## bare (10-10) β-Si3N4, C atom (in C2H5; bonded to 2 H and C, and to Si of the surface) of reacted ZnEt2 (split into C2H5Zn (on N) and C2H5 (on Si)), adsorbate coverage of 0.76 per nm²
r2SCAN ΔSCF on r2SCAN+rVV10 geometries results
remark: not checked against measurements; other products may be lower
core-level C 1s binding-energy shift (relative to C bonded to 2 H, C and Zn in gaseous ZnEt2): 0.42 eV
initial-state part of the C 1s shift (relative to C bonded to 2 H, C and Zn in gaseous ZnEt2): 1.20 eV
final-state (screening) part of the C 1s shift (relative to C bonded to 2 H, C and Zn in gaseous ZnEt2): -0.78 eV

## hydroxylated monoclinic HfO2(001) surface (7.6 bridging OH/nm²), C atom (in C6H17HfN2O; bonded to 3 H and N; one of 2 alike) of the adsorbed product of the step O-Hf(NEtMe)3* + H2O → O-Hf(NEtMe)2(OH)* + HNEtMe (earlier: Hf(NEtMe)4 binds at O-H and loses NEtMe as HNEtMe), adsorbate coverage of 0.95 per nm²
HSE06 ΔSCF on r2SCAN+rVV10 geometries results
remark: not checked against measurements; the product may have lower forms
core-level C 1s binding-energy shift (relative to C bonded to 3 H and N in gaseous Hf(NEtMe)4, a mean over 4 such atoms): -0.51 eV

## (101)-oriented α-cristobalite SiO2 with a single-silanol surface concentration of 4.9 × 10¹⁴ cm⁻², C atom (in a molecule with no bond to the surface; bonded to 3 H and C; one of 3 alike) of intact adsorbed (3-aminopropyl)triethoxysilane, adsorbate coverage of 0.61 per nm²
HSE06 ΔSCF on r2SCAN+rVV10 geometries results
remark: not checked against measurements
core-level C 1s binding-energy shift (relative to C bonded to 3 H and C in gaseous APTES): -0.12 eV

## chlorinated α-Al2O3(0001) surface with 5.1 nm⁻² terminal Cl and 5.1 nm⁻² bridging OH, C atom (in C4H13N2Si; bonded to 3 H and N; C-N 1.45 Å; one of 2 alike) of the adsorbed product of the step O-H* + SiH(NMe2)3 → O-SiH(NMe2)2* + HNMe2, adsorbate coverage of 0.73 per nm²
HSE06 ΔSCF on r2SCAN+rVV10 geometries results
remark: not checked against measurements; the product may have lower forms
core-level C 1s binding-energy shift (relative to C bonded to 3 H and N in gaseous SiH(NMe2)3): 0.97 eV

## nitrided 4H-SiC/SiO2 stack with (0001) and (000-1) interfaces, C atom (bonded to 1 H at 1.11 Å and 3 Si at 1.87 to 1.93 Å; bonded to the added H; 0.9 Å into the 4H-SiC from the interface at the Si face (0001) of 4H-SiC) at interstitial H (charge +1; 2.0 Å into the 4H-SiC from the interface at the Si face (0001) of 4H-SiC) in a stack
HSE06 ΔSCF results
remark: atoms' shifts narrowly missed their lab check; one small model of the interface
core-level C 1s binding-energy shift (relative to the same atom without the defect): 0.85 eV

## bare Ru(0001), C atom (in C5H16NSi2; bonded to 3 H and Si; one of 5 alike) of reacted SiMe3(NHSiMe3) (split into C5H16NSi2 (on Ru) and CH3 (on Ru)), coverage 0.99 per nm²
RPBE ΔSCF on r2SCAN+rVV10 geometries results
remark: not checked against measurements; other products may be lower
core-level C 1s binding-energy shift (relative to C bonded to 3 H and Si in gaseous SiMe3(NHSiMe3), after adding the adsorbate-free surface's work function): -0.69 eV